Computed values

orthorhombic ZrNiSb [#62] was studied in r2SCAN, where its ρλ along the worst axis equals 30.4 ×10⁻¹⁶ Ω m².